Calculations on SnAlCuS$_4$ (Imma) with a learned potential, quasi-harmonic to first order, on a structure that the potential relaxed and DFT didn't yield an orientationally averaged coefficient of linear thermal expansion α at 300 K from a machine-learned interatomic potential of 9.8 10⁻⁶/K, an average linear CTE (300–1000 K, MLIP) of 10.7 10⁻⁶/K, an average Grüneisen parameter at 300 K from a machine-learning potential of 1.34, an α$_V$ K$_T$ (300 K, ML potential) of 2.62 MPa/K, a MLIP-predicted coefficient of thermal expansion α$_a$ at 300 K of 9.4 10⁻⁶/K and a coefficient of thermal expansion in the b direction at 300 K calculated with a machine learning interatomic potential of 10.3 10⁻⁶/K.